Simulation summary

MgSc5Pt4 in P4/mmm
functional: r2SCAN+SOC
remark: doubtful
density of states within about 0.2 eV of the Fermi level: 0.601 states/eV per atom